First-principles data

* zinc blende Al0.75Sc0.25N with Hf on 6.25% of the cation sites and compensating vacancies on 2.08% of the cation sites, stress-free, one quasi-random Al32Sc12Hf3N48 cell: HSE06 on r2SCAN+rVV10 geometries (remark: not checked against measurements) energy above the wurtzite phase 140.7 meV per formula unit
* hydroxylated wurtzite ZnO(0001) bearing 5.6 μ-OH per nm², after Br replaced 5.5 OH per nm², 1.08 nm² slab cell: r2SCAN+rVV10 (remark: the polar slab has an unscreened field) vacuum level shift relative to the unmodified surface, referenced to the electrostatic potential deep in the slab 2.97 eV
* iPrOH adsorbed on Ir(111), with a quarter layer of O in fcc hollows (2×2), coverage 0.98 per nm², intact: vdW-DF2 (remark: not checked against measurements) E_slab+ads − E_slab − E_ads,free -0.78 eV
* SiHCl3(ads) on HfSi(210) (Si-term., b < c < a): detailed balance with unit sticking on rev-vdW-DF2 (remark: this method missed its lab check on binding energies; some starts fell apart, so it may be short-lived) log10(k_des/s⁻¹) at 200 °C -1.2, log10(k_des/s⁻¹) at 300 °C 1.9, log10(k_des/s⁻¹) at 400 °C 4.0
* the aqueous cleavage of the Si-O bond of Si(OH)2F-OSi(OH)3 (a cluster model of SiO2) by OH⁻, 4 further explicit waters, etchant at 1 mol/L, associative path: B3LYP-D4/C-PCM (remark: this method missed its lab check) Gibbs free energy at 25 °C of the upper point relative to the lower point (points taken from the ωB97M-V barrier) 37.8 kJ/mol
* gas-phase ion-pair dissociation e⁻ + SiF2(OH)2 → SiF(OH)2⁺ + F⁻ + e⁻: B2GP-PLYP-D3(BJ)//ωB97X-D3(BJ) (remark: not checked against measurements) thermodynamic energy threshold E_thr at 0 K 11.03 eV
* F-atom loss on electron ionization of gaseous BF2Cl (products: BFCl⁺ + F + 2 e⁻): r2SCAN-D4//ωB97X-D3(BJ) (remark: not checked against measurements) thermodynamic energy threshold E_thr at 0 K 15.07 eV
* densified glassy SiO2, one CH4 molecule, most stable location in one simulation box, center-to-nearest-atom distance in undisturbed glass: 2.45 Å, shortest contact: H···O 2.18 Å: rev-vdW-DF2 on r2SCAN+rVV10 geometries (remark: not checked against measurements; the glass is a bond-switching model) solution energy E_sol (gas-phase reference, negative = bound) 0.55 eV
* rutile GeO2 [P42/mnm], interstitial B, with the pure elements as reservoirs: rev-vdW-DF2 with HSE06 band edges (remark: a lower state may be missing; an unsure finite-size correction; not checked against measurements) midgap formation energy -1.57 eV, most stable charge state with the Fermi level at midgap 3 e
* diamond cubic silicon [Fd-3m, no. 227], pair made of a substitutional aluminum dopant and the hydrogen interstitial (Al(Si)–H(i)), charge state 0, Cs symmetry: RPBE at r2SCAN's lattice defect bond length d_H-Si from a single-k-point calculation in the 64-site supercell 1.545 Å, defect bond length d_Al-H from a single-k-point calculation in the 64-site supercell 1.707 Å
* the gas-phase dissociative electron attachment e⁻ + AlCl(OMe) → AlCl⁻ + OCH3: r2SCAN-D4//ωB97X-D3(BJ) (remark: not checked against measurements) thermodynamic energy threshold E_thr at 0 K 2.60 eV
* monoclinic HfO2(-111) fluorinated to 18.3 F atoms/nm², surface Hf atom (bonded to 4 O and 4 F; 2.4 Å below the adsorbate-free surface's top heavy atom) beside reacted AlMe3 (split into CH3Al (on F) and C2H6 (with no bond to the surface)), surface concentration Γ = 0.76 nm⁻²: PBEsol ΔSCF on r2SCAN+rVV10 geometries (remark: its lab check passed, but had no case like this; the surface is metastable, as it has a lower form; other products may be lower; less sure, as electrons probably drifted into a level that the hole pulls down; less sure for a transition metal in a compound) Hf 4f7/2 chemical shift referenced to the substrate's own Hf 4f7/2 line -0.64 eV
* Zr in place of Hf at the head-to-tail 90° domain wall on (011) in polar orthorhombic (Pca21) HfO2, a twin that exchanges b and c, by the operation (a,c,b), charge 0, defect at (0, 0, 0) of the non-polar parent's cell, one defect per 74 Å² of wall, wall moving with oxygen staying in its cation tetrahedron: r2SCAN on r2SCAN+rVV10 geometries (remark: not checked against measurements) migration barrier for the domain-wall step through the defect, easier direction 0.055 eV, Eb (wall step through the defect, harder direction) 0.071 eV, overall activation energy for the domain wall to cross the defect, easier direction 0.073 eV, overall migration barrier of the domain wall past the defect in the harder direction 0.073 eV, intrinsic domain-wall motion barrier (no defect) for the same wall area 0.064 eV
* 3-atom Au cluster on Ru(0001), with a full layer of H in fcc hollows, lowest-energy isomer identified, without surface reaction: PBEsol (remark: the same calculation in r2SCAN+rVV10 missed its lab check) per-atom energy with the bulk metal as zero 0.91 eV, per-atom atomisation energy of the adsorbed cluster into gas-phase atoms, leaving the clean slab 2.82 eV
* substitutional F at the O site in amorphous InGaZnO4, O site originally coordinated by Ga (1.82 Å) and two In (2.10, 2.11 Å), EF at the CBM, referenced to ½F2 and ½O2: HISS (remark: a learned potential made the glass; not checked against measurements; one site in one model; includes a lasting rearrangement of the glass) charged-state formation energy (q = -1) 0.51 eV
* Mg(CF3) + Cl channel of gas-phase Mg(CF3)Cl dissociation: B2GP-PLYP-D3(BJ)//ωB97X-D3(BJ) (remark: not checked against measurements) BDE at 0 K 4.66 eV